crystal & space group & case & method & remark & result & measured \\
\hline
Li2RhGa & #216 & neutral rhodium vacancy defect (Vac(Rh)), 32-atom cell & PBEsol & - & density of states within about 0.4 eV of the Fermi level 0.347 states/eV per atom & - \\
AgAu3In4O8 & R-3m & - & HSE06 & - & theoretical band gap 1.26 eV & - \\
La3CuN3 & P4/mmm & neutral H interstitial, 28-atom cell, from the pure elements & r2SCAN+SOC & - & defect formation energy -0.29 eV & - \\
AgCuIn4 & #66 & palladium-on-copper substitution (Pd(Cu)), 1 in 6 & vdW-DF2 & doubtful: it includes the strain energy of another functional's geometry & substitution energy -1.11 eV & - \\
Ba4Ga2O & #11 & neutral gallium vacancy defect (Vac(Ga)) (6-fold site), 28-atom cell, from the pure elements & HSE06 & doubtful: it includes the strain energy of another functional's geometry & defect formation energy 1.04 eV & - \\
TbPt2In & #194 & - & HISS & - & net moment 1.56 μB/atom & - \\
Hf4InTe8 & R-3m & neutral In interstitial, 26-atom cell, from the pure elements & r2SCAN+SOC & doubtful: it includes the strain energy of another functional's geometry & defect formation energy 0.59 eV & - \\
strontium dithionate & #146 & 2D slab, 3 layers & HSE06+D3 & - & electron affinity 1.90 eV & - \\
Pb2STe & #12 & - & HSE06 & - & volume 30.3 Å³/atom & - \\
SrCaNI & #166 & - & HSE06 & - & lattice constant a 3.896 Å; lattice constant c 45.24 Å; density 4.500 g/cm³; mean distance to the nearest neighbour 2.767 Å; shortest distance between two atoms 2.539 Å & - \\
La5Y3S8 & #166 & phosphorus-on-sulfur substitution (P(S)) (next to 3 La and 3 Y), 12.5% P & HSE06 & - & theoretical widest gap near the Fermi level 0.845 eV; theoretical gap between filled and empty levels 0.000 eV & - \\
CaSb & #194 & neutral antimony vacancy defect (Vac(Sb)), 32-atom cell, Sb-rich & PET-OMat-S+D3(BJ) (machine-learned potential) & - & defect formation energy 1.09 eV & - \\
niobium(V) oxide & #12 & - & HSE06 & - & theoretical widest gap near the Fermi level 4.145 eV; theoretical gap between filled and empty levels 4.145 eV & Nb2O5 (U3O8 type): band gap = 3.3 eV \\
Sr2Pt4CuAl3 & #115 & nickel-on-copper substitution (Ni(Cu)), 1 in 4 & r²SCAN & - & substitution energy 0.36 eV & - \\
Na6CrFeSi2C2O14 & #6 & - & HSE06 & not the ground state & net moment 0.31 μB/atom & - \\
cubic hafnium(IV) nitride & - & tellurium-on-hafnium substitution (Te(Hf)), 1 in 24 & r2SCAN+rVV10 & - & substitution energy 8.72 eV & - \\